Calculated properties

crystal; space group; case; theory; result
GaIn4Sb5; Cm, #8; ε_biax = +1.2% in the (001) plane; GGA-PBE; "longest distance from In to its first shell of neighbours 2.899 Å; strain normal to the (001) plane -1.011 %"
In3GaN4; Cm; +1.2% biaxial strain in the (001) plane; GGA-PBE; "longest distance from In to its first shell of neighbours 2.229 Å; strain normal to the (001) plane -1.060 %"
Ga3In3N4Sb2; Cm, #8; ε_biax = -3% in the (100) plane; GGA-PBEsol; "longest distance from In to its first shell of neighbours 2.201 Å; strain normal to the (100) plane 2.591 %"
In3GaP4; Cm; -0.5% biaxial strain in the (100) plane; GGA-PBE; "longest distance from In to its first shell of neighbours 2.592 Å; strain normal to the (100) plane 0.246 %"
Sc4InN5; C2/m; -1.5% uniaxial strain along [010]; GGA-PBEsol; "longest distance from In to its first shell of neighbours 2.325 Å; mean transverse strain 0.318 %"
GaIn3PAs3; Pmm2, #25; ε_biax = -1% in the (001) plane; GGA-PBEsol; "longest distance from In to its first shell of neighbours 2.630 Å; strain normal to the (001) plane 1.065 %"
AlIn2PSb2; C2/m, #12; at p = 2 GPa; GGA-PBE; "longest distance from In to its first shell of neighbours 3.129 Å; change in volume -5.633 %"
AlGa2InO6; Cm, #8; ε_biax = +1% in the (001) plane; GGA-PBEsol; "longest distance from In to its first shell of neighbours 2.221 Å; strain normal to the (001) plane -0.632 %"
In3GaP3As; Pmm2; +2.4% biaxial strain in the (001) plane; GGA-PBEsol; "longest distance from In to its first shell of neighbours 2.626 Å; strain normal to the (001) plane -2.631 %"
GaAlInScN4; Imma, #74; -; GGA-PBEsol; longest distance from In to its first shell of neighbours 2.291 Å